{"formula": "the reaction CH3CH2I* → CH2CH2I* + H* on Ru(0001) precovered with 5.9 CH3 per nm²", "case": "1.02 nm² cell", "xc": "harmonic transition-state theory on optB88-vdW//rev-vdW-DF2", "remark": "the same calculation in rev-vdW-DF2 missed its lab check on clean surfaces' barriers; any barrier to entering the layer is left out; the saddle is mainly another motion than the bond's breaking; further bonds break past the saddle", "log10 γ (reaction probability per gas-phase collision with the surface, no blocking by the layer, 300 °C)": 0.0}
{"formula": "the reaction MoO2Cl2* → MoOCl2* + O* on Mo(110) precovered with 5.3 Cl per nm²", "case": "1.12 nm² cell", "xc": "harmonic transition-state theory on r2SCAN+rVV10//rev-vdW-DF2", "remark": "the same calculation in rev-vdW-DF2 missed its lab check on clean surfaces' barriers; the layer rearranges into a higher form than its reference, and a lower one may exist; may be too fast, as any rise to the separated fragments isn't counted", "log10 γ (reaction probability per gas-phase collision with the surface, no blocking by the layer, 300 °C)": 0.0}